Task: estimate the PBEsol result for Zn-Nb co-doped wurtzite GaN with 16.7% Zn and 8.33% Nb on the cation sites (zero pressure, single Ga36Zn8Nb4N48 SQS realization, lowest switching path found with all atoms free to move independently, 48 f.u.) (remark: not checked against measurements).
Answer: polarization switching barrier 100.8 meV per formula unit

Task: estimate the rev-vdW-DF2 result for TaCp(CO) adsorbed on Al-terminated Al3Ta(110).
Answer: d_max(C-C) within the adsorbate 1.43 Å and intra-adsorbate C–O bond length 1.36 Å

Q: What does PBEsol on r²SCAN geometries give for copper interstitial in amorphous Ni60Nb40 (initially placed in the largest voids and relaxed, averaged over sites) (remark: not checked against measurements; a learned potential made the glass)?
A: The incorporation energy with respect to bulk Cu is 0.61 eV.

Q: What does HSE06 on r²SCAN geometries give for an O atom (bonded to 1 In, 1 Ga and 1 Zn; 3.18 Å from the defect) at an O vacancy holding one H (charge +1; as H on metal; the missing O was bonded to 1 In, 1 Ga and 2 Zn; nearest metals Zn at 1.9 Å, Zn at 2.0 Å, Ga at 2.9 Å, Ga at 3.0 Å and In at 3.7 Å) in amorphous In-Ga-Zn-O (In:Ga:Zn = 4:2:3) (remark: such values missed their lab check; a learned potential made the glass; includes a lasting rearrangement of the glass)?
A: The ¹⁷O quadrupole coupling C_Q (eQV_zz/h) is 6.01 MHz.

Task: estimate the binary-encounter-Bethe (BEB) theory on Hartree-Fock orbitals with an ωB97M-V threshold result for gaseous LaCl2(SMe) (name: dichloro(methanethiolato)lanthanum) (remark: not checked against measurements; Hartree-Fock's electronic state may differ from DFT's).
Answer: Maxwellian-averaged ionization rate coefficient at an electron temperature of 2 eV 5.9e-16 m³/s, Maxwellian-averaged ionization rate coefficient at an electron temperature of 3 eV 4.6e-15 m³/s, Maxwellian-averaged ionization rate coefficient at an electron temperature of 5 eV 2.8e-14 m³/s and Maxwellian-averaged ionization rate coefficient at an electron temperature of 10 eV 1.4e-13 m³/s

Task: estimate the rev-vdW-DF2 result for Cu(111) with adsorbed CHCHCH.
Answer: d(C_ads–Cu_surf), shortest 1.96 Å, intra-adsorbate C–H bond length 1.10 Å and intra-adsorbate C–C bond length 1.42 Å

Q: What does RPBE//rev-vdW-DF2 give for WOF adsorbed on W(110) (remark: the same calculation in rev-vdW-DF2 missed its lab check)?
A: The Ead (negative = bound) is -5.33 eV and the energy of formation from W(s), HF(g), H2O(g) and H2(g) is -1.89 eV.

Q: What does RPBE give for an isolated Cu adatom on Ru(0001) with 25% Bi in the top layer (remark: not checked against measurements; the clean slab's structure differs between functionals; the added element's arrangement is assumed)?
A: The activation energy for adatom hopping along the easiest direction is 0.541 eV and the energy barrier for the exchange mechanism with a surface atom is 0.632 eV.